Computed values

crystal  space group  functional  result
KSr(BH$_{4}$)$_{3}$  No. 33  DFT-r2SCAN  volume per atom 11 Å³ per atom
Y7Rh2Pd2  Imm2  DFT-r2SCAN  D(E$_{F}$) 0.79 per eV per atom
Sc$_{2}$Mg$_{3}$Fe$_{2}$  No. 65  DFT-r2SCAN  formation energy 0.0 eV per atom
V$_{2}$RhIr  No. 65  DFT-r2SCAN  average Bader charge of V 1.14 e; average Bader charge of Rh -0.94 e; average Bader charge of Ir -1.33 e
Y$_{2}$MgSnO$_{6}$  No. 146  DFT-r2SCAN  calculated lowest direct bandgap 4.60 eV; calculated band gap including spin-orbit coupling 4.45 eV
YHfPt$_{2}$  No. 11  DFT-r2SCAN  ε″ (interband, 3 eV) 9.0; ε″ (interband, 5 eV) 11
Mg4In5Al  P4/m  DFT-r2SCAN  elastic stiffness constant C$_{16}$ 2.0 GPa
KCeO$_{2}$  No. 166  r2SCAN+U shifted to the HSE06 gap  calculated absorption edge offset above E$_{g}$ 0.09 eV; absorption threshold for vertical transitions at α = 10 μm⁻¹ 6.16 eV; α$_{direct}$ at λ = 589 nm 0.00 per μm; ideal solar cell efficiency η (thickness L = 0.5 μm, direct absorption) 6.4 %
CaAu4Ga2  I4/mmm  DFT-r2SCAN  minimum Ga–Ga interatomic distance 2.69 Å; minimum Au–Au interatomic distance 2.79 Å; first-neighbor distance r(Ca–Au) 2.95 Å
RhIr$_{2}$Ga$_{6}$  No. 164  DFT-r2SCAN  formation energy -0.4 eV per atom
K$_{3}$P$_{11}$  No. 60  r2SCAN+rVV10  electron band mass 1.30 m₀
Zr$_{5}$Bi  No. 189  DFT-r2SCAN  Re(ε) at 633 nm -2.2; imaginary part of the dielectric function at 633 nm 30
Li$_{2}$SrZn$_{2}$Ge$_{2}$  No. 166  DFT-r2SCAN  reflection dip wavelength λ$_{dip}$ 440 nm; reflectance at the dip minimum 40 %
Ce$_{3}$CrN$_{6}$  No. 36  DFT-r2SCAN  number of electrons in occupied 2p states per N atom 3.8; VBM-referenced center of mass of the occupied N 2p partial DOS -2.02 eV
La$_{4}$RuZn  No. 15  DFT-r2SCAN  volume per atom 32 Å³ per atom
Y$_{2}$Se$_{2}$S  No. 63  DFT-r2SCAN  elastic shear modulus 34.6 GPa; Young's modulus 89.9 GPa; Poisson coefficient 0.30; mass density 4.94 g/cm3; B 74.2 GPa; elastic anisotropy (universal index) 0.48
SrLaZnIn  No. 216  DFT-r2SCAN  elastic stiffness constant C$_{11}$ 63.5 GPa; elastic stiffness constant C$_{12}$ 28.5 GPa; elastic stiffness constant C$_{44}$ 29.1 GPa
NiMnI$_{4}$  No. 166  r2SCAN+U+rVV10  valence-band hole effective mass within the ab plane 1.1 m₀
V$_{4}$Re  No. 166  DFT-r2SCAN  worst-axis resistivity scaling figure of merit ρ$_{0}$ × λ 8.26 ×10⁻¹⁶ Ω m²
Ba$_{2}$CaCuSb$_{2}$F$_{14}$  No. 15  r2SCAN+U  formation energy -3.2 eV per atom
SrNiTeO$_{6}$  No. 149  r2SCAN+U shifted to the HSE06 gap  RI at 589 nm (polarization ⊥ c) 2.35; refractive index along the c axis at 589 nm 2.07
ordered GeSe$_{1.5}$S$_{0.5}$  No. 8  r2SCAN+rVV10  formation energy -0.3 eV per atom
C$_{12}$H$_{14}$MnN$_{4}$O$_{14}$  No. 2  r2SCAN+U+rVV10  energy above the convex hull 381 meV/atom; mass density 1.97 g/cm3
MgAu2ZnAl  P3m1  DFT-r2SCAN  modulus of the zinc nuclear quadrupole coupling e²Qq/h 18.7 MHz; highest NQR transition frequency for Zn 5.62 MHz; aluminum electric field gradient (V$_{zz}$) -3.00 ×10²¹ V/m²; Al-site field-gradient asymmetry parameter 0.00; modulus of the aluminum nuclear quadrupole coupling e²Qq/h 10.6 MHz; highest NQR transition frequency for Al 3.19 MHz
Ti$_{6}$MnFe$_{5}$  No. 65  DFT-r2SCAN  D(E$_{F}$) 0.22 per eV per atom
Y$_{2}$CuS  No. 63  DFT-r2SCAN  elastic stiffness constant C$_{11}$ 137 GPa; elastic stiffness constant C$_{12}$ 39.6 GPa; elastic stiffness constant C$_{13}$ 80.6 GPa; elastic stiffness constant C$_{22}$ 150 GPa; elastic stiffness constant C$_{23}$ 50.8 GPa; elastic stiffness constant C$_{33}$ 135 GPa
SrGeN$_{2}$  No. 15  DFT-r2SCAN  hole effective mass along b 2.4 m₀; hole effective mass at 2 degrees from the crystallographic a direction 2.5 m₀; effective mass of holes at 2° to the ab-plane normal 10 m₀
FrNaS  No. 129  r2SCAN+rVV10 shifted to the HSE06 gap  absorption threshold for vertical transitions at α = 1 μm⁻¹ 3.17 eV; calculated absorption edge offset above E$_{g}$ 0.14 eV; absorption threshold for vertical transitions at α = 10 μm⁻¹ 4.12 eV; α$_{direct}$ at λ = 589 nm 0.00 per μm; ideal solar cell efficiency η (thickness L = 0.5 μm, direct absorption) 2.8 %
C$_{6}$H$_{16}$Br$_{4}$CuN$_{2}$  No. 2  r2SCAN+rVV10  mean Bader atomic volume of nitrogen 10.0 Å3; mean Bader atomic volume of hydrogen 5.5 Å3; mean Bader atomic volume of copper 13.7 Å3; mean Bader atomic volume of carbon 8.3 Å3; mean Bader atomic volume of bromine 38.3 Å3
Au$_{2}$O$_{3}$  No. 43  DFT-r2SCAN  m$_{e}$*[100] 0.87 m₀; electron mass parallel to the c-axis 1.0 m₀; electron effective mass along b 1.3 m₀
HfPdIn$_{5}$  No. 123  DFT-r2SCAN  ε″ (interband, 3 eV) 16; ε″ (interband, 5 eV) 6.0
TiV(PO$_{4}$)$_{3}$  No. 161  DFT-r2SCAN  number of electrons in occupied 3d states per Ti atom 1.9; VBM-referenced center of mass of the occupied Ti 3d partial DOS -4.02 eV; number of electrons in occupied 3d states per V atom 2.9; VBM-referenced center of mass of the occupied V 3d partial DOS -4.38 eV; number of electrons in occupied 3p states per P atom 1.0; VBM-referenced center of mass of the occupied P 3p partial DOS -5.25 eV